Calculated properties

## defect chalcopyrite ZnGa2Se4 [I-4]
LDA results
average electron effective mass: 0.12 mₑ

## Sc$_4$InN$_5$ [Immm]
r2SCAN+rVV10 results
average electron effective mass: 0.33 mₑ

## MgCd$_2$HgTe$_4$ [Cm], +2.4% uniaxial strain along [001]
PBEsol results
average electron effective mass: 0.06 mₑ

## cubic perovskite lanthanum aluminate, +1.6% biaxial strain in the (001) plane
r2SCAN+D4 results
average electron effective mass: 0.53 mₑ

## tin dioxide [P3$_2$21]
PBEsol results
average electron effective mass: 0.31 mₑ
lab value: SnO2 (P42/mnm): electron mass = 0.3 m_e (density-of-states)

## ilmenite-type nickel titanate, -1.2% uniaxial strain along [1-100]
PBE results
remark: doubtful
average electron effective mass: 2.46 mₑ

## pyrochlore bismuth pyrotitanate
r2SCAN results
average electron effective mass: 1.04 mₑ

## AlB3N4 [R3m], at 4.5 GPa
LAK results
average electron effective mass: 0.48 mₑ

## Pb$_2$TiSnO$_6$ [I4/m]
PBE results
average electron effective mass: 0.38 mₑ

## Pb$_2$Zn$_2$STe$_3$ [Pm]
PBE results
average electron effective mass: 0.14 mₑ

## HfZrTi$_2$O$_8$ [C222], +3% uniaxial strain along [010], other dimensions held
PBE results
remark: doubtful
average electron effective mass: 0.88 mₑ

## Zn$_8$S$_4$Se$_3$Te [P3m1]
r2SCAN results
average electron effective mass: 0.16 mₑ

## Lu$_2$ScAlO$_6$ [I4/m]
mBJ results
average electron effective mass: 0.98 mₑ

## GeSn$_3$S$_5$Se$_3$ [Pm], +1.6% biaxial strain in the (001) plane, other dimensions held
PBE+D3(BJ) results
average electron effective mass: 0.21 mₑ

## WMo$_3$Te$_8$ [Imm2], +0.75% uniaxial strain along [001]
LDA results
remark: doubtful
average electron effective mass: 0.56 mₑ

## NaBiSSe [I4$_1$md], -0.5% biaxial strain in the (110) plane
PBEsol results
remark: doubtful: the k-points may have missed a band edge, or a crossing of bands
average electron effective mass: 0.13 mₑ